{"formula": "α-cristobalite SiO₂(101) with 4.9 single Si-OH groups per nm²", "case": "reaction O-Mn(C5H5)* + H2 → O-MnH* + CpH (co-reactant's ligand exchange; following O-H* + MnCp2 → O-Mn(C5H5)* + CpH; the grafted Mn is bonded to one O and one OH of the surface), in-plane supercell area 1.63 nm²", "xc": "rev-vdW-DF2//r2SCAN+rVV10", "remark": "not checked against measurements; the reference surface isn't in its lowest form; the reference surface relaxed to a lower form", "pre-reaction adsorption energy, negative when bound [eV]": -0.06}